compound & symmetry & case & theory & wavenumber of the lowest-lying optical phonon at the Brillouin zone centre (negative if imaginary) [1/cm] \\
\hline
MoS$_2$ & - & nanosheet, biaxial strain ε$_∥$ = +1% & LAK & 276.4 \\
Sc$_3$AlN$_4$ & Cmmm, No. 65 & - & LDA & 179.9 \\
Sc$_3$InN$_4$ & P4/mmm, No. 123 & +1% uniaxial strain parallel to [100] & PET-MAD-S 1.6 (machine-learned potential) & 128.5 \\
BaCaRu$_2$O$_6$ & Imm2, No. 44 & - & MACE-MPA-0 (machine-learned potential) & -81.91 \\
PtPdSn$_2$ & P-3m1, No. 164 & - & PET-OMat-S (machine-learned potential) & 90.31 \\
InGaP2 & P3m1 & - & MACE-MPA-0 (machine-learned potential) & 68.73 \\
LiInO2 & I41/amd & +1% uniaxial strain along [001] & PET-OMAD-S (machine-learned potential) & 136.2 \\
CdZn4S5 & I-4m2 & - & PBEsol & 55.22 \\